Simulation summary

crystal  symmetry  method  shear modulus G [GPa]  E-modulus [GPa]  experiment
NiNa2O2  No. 36  r²SCAN+U+rVV10  33  87  -
scheelite-type MoCaO4  -  r²SCAN+rVV10  43  110  shear modulus = 39.9 GPa (powellite, single crystal, 298 K, isotropic average), Young's modulus = 103 GPa
Co2BaP2  No. 139  r²SCAN+rVV10  56  140  -
Ga4Ru3Ni  No. 229  r²SCAN+rVV10  107  277  -
Ti3Si  No. 86  GGA-PBEsol  64  166  -
La3Sb2S  No. 70  r²SCAN+rVV10  36  92  -
ZnGaON  Pmc21  r²SCAN  66  175  -
Ni4Re3  No. 139  r²SCAN  127  333  -
PtIr7  No. 225  r²SCAN+rVV10  221  555  -
Ag2CdSiTe2Se2  C2  r²SCAN  14  39  -
Ir3Zn  P63/mmc  r²SCAN  70  195  -
ZnY3N  No. 221  r²SCAN  66  159  -
CaTeO3  No. 4  r²SCAN  20  49  -
Hg2Ag5Mg  No. 55  r²SCAN+rVV10  24  65  -
Sc2GeO2  No. 139  r²SCAN+rVV10  29  79  -
γ-Cu3SbS3  -  r²SCAN+rVV10  18  48  -